First-principles data

Task: estimate the PBEsol result for a (001) slab of orthorhombic Zr2ZnN (Cmcm) (6.6 Å thick film).
Answer: work function 3.5 eV